| Compound | System | Theory | Remark | Core-level Ga 2p binding-energy shift (relative to its element's mean in the defect-free film) [eV] |
|---|---|---|---|---|
| InGaZnO₄ (amorphous, low density, 4.75 g/cm³) | Ga atom (neighbours O at 1.84, 1.86 and 1.87 Å; H at 1.57 Å; nearest metal Zn at 3.14 Å; 1.57 Å from the defect) at an O vacancy holding one H (charge -1; as H on metal; the missing O was bonded to 2 In, 1 Ga and 1 Zn; nearest metals Zn at 2.1 Å, Ga at 2.2 Å, In at 2.6 Å, Ga at 3.2 Å and In at 3.2 Å) | r²SCAN ΔSCF | not checked against measurements; a learned potential made the glass; it may ionize in a larger cell; metals trap two of the electrons, and in HSE06 such forms are almost never as stable as charge +1; includes a lasting rearrangement of the glass; without the cell's charged background, about 0.2 eV higher per unit of positive charge | -0.23 |